Calculated properties

ordered Hf0.6Zr0.4N in C2/m, substitutional O on the N site (next to 6 Hf), 1 in 15 / DFT-PBE / DOS within ~0.4 eV of E_F: 0.322 states/eV per atom
ordered VWS3.5Se0.5 in Pm / optB88-vdW / mean atomic volume: 18.3 Å³ per atom
ordered YTa0.5Nb0.5O4 in C2 / HSE06@PBE / theoretical widest DOS gap near the Fermi level E_F: 5.684 eV / theoretical E_LUMO − E_HOMO: 5.684 eV
1T-HfSe2 in P-3m1 / PBE+D3(BJ) / lattice constant a: 3.714 angstrom / cell parameter along the c axis: 6.082 angstrom [experiment: a = 3.748, c = 6.159 Å (octahedral coordination)]
PdTeSe (010) in P2_1/c, 6.4 Å film / DFT-PBE / DOS within ~0.2 eV of E_F: 0.489 states/eV per atom
La2AgCuSb4 in P-4m2, neutral Ag on the Sb site (site 2 of 3), 32-atom cell, from the pure elements / SevenNet-0 (machine-learned potential) / ΔE_f: 0.48 eV
BeMg2S2Se in P3m1, neutral Mg on the Be site, 24-atom cell, from the pure elements / revPBE (remark: doubtful: it includes the strain energy of another functional's geometry) / ΔE_f: -1.20 eV
TiN, thin (110)-oriented layer, about 9 Å thick, with Ta for the outermost Ti / DFT-PBE / DOS within ~0.2 eV of E_F: 0.478 states/eV per atom / spin polarization near E_F: 5.12 % / largest local magnetic moment (spin contribution): 0.126 Bohr magnetons
InGa3Te2SeS in Cm / rev-vdW-DF2 (remark: doubtful: the gap is so narrow that the bands may be inverted) / directionally averaged hole effective mass (harmonic mean): 0.262 m₀
TaNb2CN2 (010) in Imm2, 8.8 Å film / DFT-PBEsol / DOS within ~0.2 eV of E_F: 0.408 states/eV per atom
ordered WS0.5Se1.5 in Pmc2_1, nanosheet, 1 layer / optB88-vdW (remark: doubtful) / valence band maximum below the vacuum level: 5.61 eV
Cs2HI in P4/mbm / BLYP / electron effective mass: 0.48 m₀
marcasite-type OsAs2, substitutional C on the As site, 1 in 16 / DFT (r2SCAN) / ΔE_sub: 4.02 eV
WMoSe3Te in Imm2, neutral W vacancy (next to 2 Se and 4 Te), 24-atom cell / optB88-vdW / theoretical E_LUMO − E_HOMO: 0.000 eV
Ga6PAs5 in P3m1, neutral As vacancy (site 5 of 5), 36-atom cell, from the pure elements / PBEsol+D3(BJ) / ΔE_f: 2.98 eV
SrCuP in P6_3/mmc, neutral vacancy on the P sublattice, 24-atom cell, from the pure elements / DFT-PBE (remark: doubtful: it includes the strain energy of another functional's geometry) / ΔE_f: 3.79 eV
tetragonal ZnF2 (110), 10.2 Å film / DFT-PBE / valence band maximum below the vacuum level: 8.14 eV
SrCaPbTiO6 in I-4 / hybrid DFT (HSE06) (remark: doubtful: it includes the strain energy of another functional's geometry) / energy of mixing ΔE_mix (reference states: Sr2PbTiO6 and Ca2PbTiO6, both in space group I4/m): -0.096 meV atom⁻¹
In3Sn in I4/mmm / DFT (r2SCAN) / bulk elastic modulus: 44 GPa
wurtzite AlN in P63mc, (11-20) surface, 7.8 Å film / DFT-PBE / electron affinity χ: 2.95 eV [experiment: AlN (P63mc): electron affinity 1.9 eV]
MoSSe in P-6m2, neutral vacancy on the Mo sublattice (next to 6 S), 24-atom cell, from the pure elements / revPBE (remark: doubtful: it includes the strain energy of another functional's geometry) / ΔE_f: 6.39 eV
ordered Mg0.5Hg0.5Se0.5Te0.5 in R3m, neutral vacancy on the Se sublattice, 28-atom cell, from the pure elements / PBEsol+D3 (remark: doubtful: it includes the strain energy of another functional's geometry) / ΔE_f: 2.74 eV
Rb4HCl3 in P4/mmm / hybrid DFT (HSE06) / theoretical widest DOS gap near the Fermi level E_F: 4.300 eV / theoretical E_LUMO − E_HOMO: 4.300 eV
ordered Hf0.5Ti0.5S3 in Pm / PBE+D3(BJ) / lattice constant a: 4.979 angstrom / b: 3.485 angstrom / cell parameter along the c axis: 8.776 angstrom / ρ: 4.601 g/cm^3 / avg. NN distance r_NN: 2.300 angstrom / β angle of the conventional unit cell: 97.07 °